Computed values

When Ti₃SiO₈ in #10 ((001) biaxial strain, ε = -3.6%) is calculated with PBEsol, the maximum distance from Ti to its first-shell neighbors is 2.012 Å and the lattice strain perpendicular to the (001) planes is 3.969 %.
We ran PBEsol on fluorite-type silica in #225 (remark: doubtful: it includes the strain energy of another functional's geometry) and found that its E − E(P213) is 1080 meV/atom.
We ran PBE on a sheet of GeSSe (+2.4% uniaxial strain in its plane, at right angles to a shortest lattice vector, other dimensions held) and found that its average nearest-neighbor distance is 2.494 Å, its vertical distance between the top and bottom atoms is 2.888 Å, its d_min(Se–first shell) is 2.556 Å and its maximum distance from Se to its first-shell neighbors is 2.585 Å.
When In4AsN3 in P-43m is calculated with GFN1-xTB (tight binding), the volume per atom is 19.4 Å³ per atom.
We ran WC on hexagonal sodium antimonide in #194 (biaxially strained by +1.5% in the (0001) plane, cell otherwise fixed) and found that its lowest Γ-point phonon frequency excluding acoustic modes (imaginary reported as negative) is 47.26 cm⁻¹.
We ran PBEsol on lead zirconate (PbZrO₃) in #99 ((001) biaxial strain, ε = +1%) and found that its lowest Γ-point phonon frequency excluding acoustic modes (imaginary reported as negative) is -66.32 cm⁻¹.
When a freestanding sheet of ZrAsBr (uniaxial strain ε_yy = +1.2%, y in-plane and ⊥ shortest lattice vector) is calculated with PET-OMat-S (machine-learned potential), the E(ε) − E(0) is 0.951 meV/atom and the uniaxial stress (tension positive) is 0.580 N/m.
We ran r2SCAN on CdSbS₂Br in #12 ([100] axis strained uniaxially by +1.5%) and found that its E(ε) − E(0) is 0.722 meV/atom and its σ (uniaxial, tension positive) is 0.603 GPa.